DFT results

At the DFT-PBEsol level, TiNbAl6 in C2/m (at 8 GPa) shows a calculated band gap of 0.00 eV.